HfSSe (space group P3m1, no. 156)
functional: LDA
formation enthalpy: -1.47 eV atom⁻¹

F5H4K (space group P422, no. 89)
functional: HSE06
theoretical direct band gap: 9.95 eV